Calculated properties

formula & symmetry & theory & result \\
\hline
Ba-Ir-In compound BaIr4In6 & I-42m, #121 & DFT-r2SCAN & volume-normalised absorption cross-section of a small spherical particle in water over 400–700 nm 16 μm²/μm³; volume-normalised absorption cross-section of a small spherical particle in water over 700–1350 nm 7.5 μm²/μm³ \\
Ba-Sr-Pt compound Ba5SrPt4 & C2/m, #12 & DFT-r2SCAN & ρλ along the worst axis 56.3 ×10⁻¹⁶ Ω m²; spin polarization of the current 2 % \\